DFT-r2SCAN run on Zr8C3N4 (#166) finished: atomic volume = 13.3 Å3/atom
DFT-r2SCAN run on Al2Si2O7 (#12) finished: bulk modulus K = 195 GPa